First-principles data

- 4H-silicon carbide in #186, carbon-site sulfur next to the carbon vacancy, in its lowest form at each charge: HSE06 (remark: its two charges lie on unlike sites or axes; not checked against measurements) transition level above the valence band top at a hydrostatic volume change of -1.5% (+1/0) 1.707 eV, transition level above the valence band top at a hydrostatic volume change of +1.5% (+1/0) 1.678 eV, transition level above the valence band top at -2% biaxial strain in the (001) plane (+1/0) 1.825 eV, transition level above the valence band top at -1% strain under uniaxial stress along [100] in the most favourable orientation (+1/0) 1.609 eV, transition level above the valence band top at +1% strain under uniaxial stress along [100] in the most favourable orientation (+1/0) 1.616 eV
- diamond cubic silicon, substitutional gold impurity next to a substitutional carbon impurity, in its lowest form at each charge: HSE06 transition level above the valence band top at a hydrostatic volume change of -1.5% (+1/0) 0.261 eV, transition level above the valence band top at a hydrostatic volume change of +1.5% (+1/0) 0.265 eV, transition level above the valence band top at -2% biaxial strain in the (001) plane in the most favourable orientation (+1/0) 0.087 eV, transition level above the valence band top at +2% biaxial strain in the (001) plane in the most favourable orientation (+1/0) 0.014 eV, transition level above the valence band top at -1% strain under uniaxial stress along [110] in the most favourable orientation (+1/0) 0.152 eV, transition level above the valence band top at +1% strain under uniaxial stress along [110] in the most favourable orientation (+1/0) 0.239 eV
- w-aluminum nitride, aluminum-site beryllium next to aluminum-site calcium, in its lowest form at each charge: HSE06 (remark: the pair may not be bound; its two charges lie on unlike sites or axes; not checked against measurements) transition level above the valence band top at a hydrostatic volume change of -1.5% (-1/-2) 2.079 eV, transition level above the valence band top at a hydrostatic volume change of +1.5% (-1/-2) 2.023 eV, transition level above the valence band top at -2% biaxial strain in the (001) plane (-1/-2) 2.333 eV, transition level above the valence band top at +2% biaxial strain in the (001) plane (-1/-2) 1.742 eV, transition level above the valence band top at -1% strain under uniaxial stress along [100] in the most favourable orientation (-1/-2) 2.121 eV, transition level above the valence band top at +1% strain under uniaxial stress along [100] in the most favourable orientation (-1/-2) 2.011 eV